DFT-r2SCAN gives the 90 O atoms in amorphous multicomponent oxide with In, Ga and Zn cations in a mole ratio of 2:1:3 (quenched sample no. 4, free of defects) (remark: not checked against measurements; a learned potential made the glass) a standard deviation of per-atom O 1s binding-energy shifts in the initial-state approximation of 0.36 eV, a minimum initial-state O 1s binding energy shift relative to the mean of -0.78 eV and a maximum initial-state O 1s binding-energy shift relative to the mean over these atoms of 0.77 eV.